First-principles data

[r2SCAN] (110) cubic double perovskite Ba2ZnUO6 surface: surface energy σ = 0.83 J/m2
[RPBE] (-111) Fe2N surface (No. 2), slab: large: H adsorption energy (RPBE) = -0.57 eV